When AgInSe2 (I-42d) is measured, the formation enthalpy is -241.8 kJ/mol. DFT (LDA) gives silver indium diselenide (Ama2, no. 40) (remark: doubtful: it includes the strain energy of another functional's geometry) an E_form of -0.3 eV/atom.

LAK gives PtSi2 (C2/m) (remark: doubtful: it includes the strain energy of another functional's geometry) an E_form of -0.2 eV/atom.